Q: What does transition-state theory on rev-vdW-DF2//r²SCAN+rVV10 give for bis(ethylcyclopentadienyl)ruthenium adsorbed on a full inhibitor layer of 1,2,4-triazole (bound by triazole + OH* → C2H2N3* + H2O; 3.4 per nm²), less one molecule per cell, on amorphous SiO$_2$ surface with an OH density of 4.1 nm⁻² (supercell area 1.45 nm², p$_{gas}$ = 10 Pa) (remark: not checked against measurements; one patch of a glass that a learned potential made; the slab has a lower form; with estimated vibrations)?
A: The log10 of the equilibrium fractional coverage by the intact molecule, ignoring reactions (250 °C) is -7.0.